Q: What does optB88-vdW//r²SCAN+rVV10 give for the reaction Ru(EtCp)2 → Ru(EtCp)* + EtCp* (Ru(EtCp)2 = bis(ethylcyclopentadienyl)ruthenium) at a full inhibitor layer of butanethiol (bound by BuSH → C4H9* + S* + ½ H2; 2.7 per nm²) on clean (110) surface of tungsten (in-plane cell area 1.48 nm²) (remark: not checked against measurements; a structure isn't fully relaxed; from a constrained structure, not a true saddle; the inhibitors move aside, over an unknown barrier)?
A: The transition-state level, with the zero of energy at the separated reactants is 3.19 eV, the Ea from the adsorbed state is 4.31 eV and the ETS(inhibited) − ETS(uninhibited), each at its best site is 5.95 eV.

Task: estimate the HSE06-D3(BJ)//r²SCAN+rVV10 result for the reaction N-H* + MoF6 → N-MoF5* + HF at a full inhibitor layer of acetic acid (bound by AcOH + NH2* → C2H3O2* + NH3; 4.3 per nm²) on amorphous Si3N4 with 4.3 NH2 and 4.3 NH per nm² (1.16 nm² cell) (remark: not checked against measurements; its edge-sharing tetrahedra may be unusually reactive; one patch of a glass that a learned potential made; the slab has a lower form).
Answer: transition-state level, with the zero of energy at the separated reactants 0.68 eV, ETS(inhibited) − ETS(uninhibited), each at its best site 1.23 eV, reaction energy from the separated reactants to the adsorbed products -0.79 eV and reaction energy between isolated reactants and isolated products -0.40 eV